Calculated properties

DFT (r2SCAN) predicts that rhombohedral Li3SrCrN3 (R-3) has a Cr–N nearest-neighbor distance of 1.76 Å, a Li–N nearest-neighbor distance of 2.07 Å and a Sr–N nearest-neighbor distance of 2.63 Å.

r2SCAN+rVV10 predicts that C6H5CuOS (P212121) has a H–O nearest-neighbor distance of 1.01 Å, a H–C nearest-neighbor distance of 1.08 Å, a C–O nearest-neighbor distance of 1.38 Å, a dNN(C–C) of 1.39 Å, a C–S nearest-neighbor distance of 1.78 Å and a Cu–S nearest-neighbor distance of 2.21 Å.

DFT (r2SCAN) gives tetragonal SrRhPtGa2 (P4/nmm) a Rh–Ga nearest-neighbor distance of 2.48 Å, a Pt–Ga nearest-neighbor distance of 2.55 Å and a Sr–Rh nearest-neighbor distance of 3.26 Å.

r2SCAN+rVV10 predicts that Cs3Ho2YS6 (C2/m) has a Ho–S nearest-neighbor distance of 2.75 Å, an Y–S nearest-neighbor distance of 2.76 Å and a Cs–S nearest-neighbor distance of 3.45 Å.

r2SCAN+rVV10 predicts that InGaSe3 (P21/m) has a Ga–Se nearest-neighbor distance of 2.36 Å and an In–Se nearest-neighbor distance of 2.68 Å.

DFT (r2SCAN) gives SrCaNF (R3m) a Ca–N nearest-neighbor distance of 2.42 Å, a Sr–N nearest-neighbor distance of 2.54 Å and a Ca–F nearest-neighbor distance of 2.65 Å.

r2SCAN+rVV10 predicts that triclinic C28H24CoN6O8 (P-1) has a Co–O nearest-neighbor distance of 2.07 Å.

DFT (r2SCAN) gives orthorhombic WNi5Pt6 (Immm) a Ni–Pt nearest-neighbor distance of 2.61 Å and a W–Ni nearest-neighbor distance of 2.65 Å.

r2SCAN+rVV10 predicts that C13H14ClN3O3 (P-1) has a H–N nearest-neighbor distance of 1.02 Å, a H–O nearest-neighbor distance of 1.03 Å, a C–H nearest-neighbor distance of 1.08 Å, a C–O nearest-neighbor distance of 1.23 Å, a C–N nearest-neighbor distance of 1.31 Å and a dNN(C–C) of 1.38 Å.

DFT (r2SCAN) predicts that monoclinic Ca3Ce2TiAs6 (C2/m) has a Ti–As nearest-neighbor distance of 2.70 Å, a Ce–As nearest-neighbor distance of 2.89 Å and a Ca–As nearest-neighbor distance of 2.96 Å.

DFT (r2SCAN) gives monoclinic K2Re3Se6 (C2/c) a dNN(Se–Se) of 2.43 Å, a Re–Se nearest-neighbor distance of 2.51 Å and a K–Se nearest-neighbor distance of 3.19 Å.

r2SCAN+rVV10 gives rhombohedral MgAgBi (R3m) a Mg–Ag nearest-neighbor distance of 2.84 Å, an Ag–Bi nearest-neighbor distance of 2.90 Å and a Mg–Bi nearest-neighbor distance of 2.94 Å.